Simulation summary

corundum (Al2O3), nearest-neighbor Cu_i–Zn_Al pair, charge +1, spin 1/2, about C1 symmetry, nucleus: Cu with 6 O at 1.95 to 2.09 Å, 1 Zn at 2.18 Å and 1 Al at 2.28 Å, part of the defect and with the most spin by DD-PBE0 on HSE06 geometries (remark: transition-metal guests' couplings missed their lab check; much of the isotropic part may be the PAW potential's error; the orbital term is left out, and may be large) => ⁶³Cu isotropic hyperfine constant -299 MHz